compound & space group & case & method & remark & result \\
\hline
decomposition of Al(CH$_3$)$_3$* to Al(CH$_3$)$_2$* + CH$_3$* on Cl-covered Al/Rh-terminated RhAl(110) at 5.9 Cl/nm² & - & simulation cell of 1.01 nm² in the surface plane & optB88-vdW//rev-vdW-DF2 & the same calculation in rev-vdW-DF2 missed its lab check on clean surfaces' barriers; the layer rearranges into a higher form than its reference, and a lower one may exist & forward activation barrier from the adsorbed reactant 0.12 eV; reverse activation energy relative to the separately adsorbed products 0.53 eV; transition-state energy relative to the gas-phase reactant -0.74 eV \\
TS of the protolysis TaBr$_5$(g) + (CH$_3$)$_3$CNH$_2$(g) → Ta((CH$_3$)$_3$CNH)Br$_4$(g) + HBr(g) & - & on the singlet potential energy surface & ωB97X-D3(BJ) & - & length of the forming H–Br bond 1.51 Å; Mayer bond order of the forming H-Br bond 0.76 \\
first transition state of silicon wet etching by HF, modelled as aqueous cleavage of the Si-Si bond of the cluster Si(OH)$_3$-SiH$_2$F & - & 3 further explicit waters, etchant at 1 mol/L, associative path; at this point: Si-F forms and 2 H transfers & B3LYP-D4/C-PCM & - & Si(central)–Si(leaving) bond length 2.331 Å; magnitude of the imaginary wavenumber 271 cm^-1; length of the forming Si–F bond 1.934 Å; entering group–reaction centre–leaving group angle 77 ° \\
Si_1 on Au(100) & - & - & r²SCAN+rVV10 & - & nearest Au neighbor distance in the transition-state geometry of the most favorable hop 2.30 Å; height above the topmost atom of the clean surface at the saddle point of the lowest-barrier hop 1.67 Å; net atomic charge from Bader analysis at the saddle of the easiest hop 1.06 e; absolute value of the Hirshfeld-projected spin moment on the adatom, easiest-hop TS 0.00 μ_B \\
H* on Ir(211) with 3.7 pre-adsorbed B* per nm² & - & simulation cell of 1.09 nm² in the surface plane & RPBE//rev-vdW-DF2 & the same calculation in rev-vdW-DF2 missed its lab check on clean surfaces & H$_2$(g)-referenced formation energy -0.58 eV; ΔE$_{ads}$ relative to the clean surface (positive = weaker adsorption) 0.06 eV \\
a-HfO$_2$ on monolayer MoS$_2$ & - & Mo atom (bonded to 5 S at 2.37 to 2.40 Å; 2.3 Å from the defect's centre; 3.0 Å into the monolayer MoS2 from the other interface) at an S vacancy (charge -2; spin moment 2 μB; 1.5 Å into the monolayer MoS2 from the interface) in a stack & r²SCAN ΔSCF on HSE06+D3(BJ) geometries & atoms' shifts narrowly missed their lab check; one small model of the interface; the mean of any spin-split line & defect-induced shift in the Mo 3d binding energy of the same atom -1.39 eV \\
zircon-type ZrSiO$_4$ & - & substitutional cerium on the silicon site (CeSi) & r²SCAN with HSE06 band edges & not checked against measurements & zero-phonon line for hole capture in charge state -1 4.76 eV; Franck-Condon shift d$_{FC}$ for capture of a hole by a center of charge -1 0.94 eV; average phonon energy ⟨ħω⟩ for hole trapping at a defect of charge -1 76 meV; lower limit of the Huang-Rhys parameter for hole capture at q = -1 12.4; classical hole capture barrier from the configuration coordinate diagram (initial charge -1) 3.88 eV; free-to-bound emission linewidth at 300 K (hole capture in charge state -1) 0.66 eV \\
zinc-doped wurtzite BeO (16.7% of cation sites) & - & stress-free, one Be$_{40}$Zn$_8$O$_{48}$ SQS, homogeneous ferroelectric reversal along the path through the layered-hexagonal nonpolar reference & r2SCAN meta-GGA & the same calculation in r2SCAN+rVV10 missed its lab check; real films switch at far lower fields & forward intrinsic coercive field (maximum-slope estimate from the switching path) 45.0 MV/cm; backward intrinsic coercive field (maximum-slope estimate from the switching path) 45.8 MV/cm \\
the reaction H2O* → OH* + H* on Ru/Si-terminated CsCl-type RuSi(110) precovered with 13.4 O per nm² & - & 0.97 nm² cell & harmonic transition-state theory on r²SCAN+rVV10//rev-vdW-DF2 & the same calculation in rev-vdW-DF2 missed its lab check on clean surfaces' barriers; the surface itself rearranges; the layer has a lower arrangement that the search missed; the layer rearranges into a higher form than its reference, and a lower one may exist; may include a further rebuilding of the surface & log10 k$_f$(200 °C) in s⁻¹ 3.0; log10 k$_f$(300 °C) in s⁻¹ 4.7; log10 k$_f$(400 °C) in s⁻¹ 5.9 \\
gas-phase AlHF$_2$ + SiH$_4$ ligand-exchange product complex before dissociation into AlH$_2$F and SiH$_3$F & - & multiplicity: singlet & ωB97M-V//ωB97X-D3(BJ) & not checked against measurements & enthalpy minus the summed enthalpies of the isolated reactants, all at 298 K 7.1 kJ/mol \\
reconstructed m-HfO$_2$(001) (initially bare) with 0.9 per nm² of O→2 Br substitutions & - & recoil ejection of HfBr from the surface, Hf at z$_{top}$ − 1.92 Å (z$_{top}$ = highest atom), HfBr kicked as one unit along the outward normal with its shared ligands, bonded to the surface via 5 Hf-O and 2 Br-Hf, A = 1.06 nm², T = 0 K, 20.49 eV recoil, single trajectory, fragment = kicked atoms + ligands that went with them − any that came off & r²SCAN molecular dynamics & - & rise of the departing fragment at 14.5 fs 0.56 Å; rise of the departing fragment at 28.95 fs 1.08 Å; rise of the departing fragment at 41.56 fs 1.50 Å; rise of the departing fragment at 57.33 fs 2.01 Å; rise of the departing fragment at 76.38 fs 2.58 Å; rise of the departing fragment at 94.59 fs 3.04 Å \\
a-GaZnO (Ga:Zn = 5:1) & - & O atom (neighbours Ga at 1.85 Å (which has 5 O), Ga at 1.90 Å (3 O), Zn at 1.97 Å (5 O); 3.24 Å from the defect) at an O vacancy (charge 0; the missing O was bonded to 3 Ga; nearest metals Ga at 1.5 Å, Ga at 1.7 Å, Ga at 2.9 Å, Ga at 3.0 Å and Zn at 3.5 Å) & r²SCAN ΔSCF & not checked against measurements; a learned potential made the glass & ΔBE(O 1s) relative to the O mean in the defect-free film -0.64 eV \\
rhombohedral LaAlO3 & R-3c & vacancy of La next to interstitial H, charge -2, C2 symmetry, local vibrational mode: the highest of 2, mainly a stretch of O-H & r2SCAN meta-GGA & - & mode frequency (harmonic) 3674 cm^-1; harmonic wavenumber with deuterium substituted for the hydrogen atom of the defect 2673 cm^-1; ¹⁸O-labelled mode wavenumber in the harmonic approximation (label replacing one ¹⁶O at 0.97 Å from the H of the defect) 3662 cm^-1 \\
amorphous multicomponent oxide with In, Ga and Zn cations in a mole ratio of 1:3:6 & - & Zn atom (bonded to 4 O; to 5 O without the defect; 3.82 Å from the defect) at interstitial H (charge -1; as H on metal; nearest metals Zn at 1.7 Å, Zn at 1.7 Å, Ga at 2.9 Å, Zn at 3.1 Å and Ga at 3.4 Å) & r2SCAN meta-GGA & not checked against measurements; a learned potential made the glass; usually not the lowest form at this charge; without the cell's charged background, about 0.2 eV higher per unit of positive charge; with the core hole its sign may differ & Zn 1s BE shift (initial state only) vs. mean Zn BE of the defect-free film 0.07 eV; Zn 1s BE shift (initial state only, same atom, defective minus pristine) 0.16 eV \\
an O vacancy holding one H in amorphous In-Si oxide (In:Si = 5:1) & - & Fermi level at the conduction band minimum, against ½O2 and ½H2 & DD-PBE0 & a learned potential made the glass; not checked against measurements; some of its traps are shallow in r2SCAN, and may ionise in a larger cell; at some sites another trap is over 1 eV lower & formation energy spread (1σ) over sites at charge -1 0.72 eV \\
SiO$_2$(101) (α-cristobalite, single SiOH: 4.9 nm⁻²) & - & adsorbed product of the step O-SiH2(NHtBu)* + O3 → O-SiH(NHtBu)(OOOH)* (earlier: SiH2(NHtBu)2 binds at O-H and loses NHtBu as tBuNH2), adsorbed at a surface density of 0.61 × 10¹⁴ per cm² & r²SCAN on r²SCAN+rVV10 geometries & the product may have lower forms & adsorbate-induced vacuum level shift relative to the adsorbate-free surface -0.18 eV \\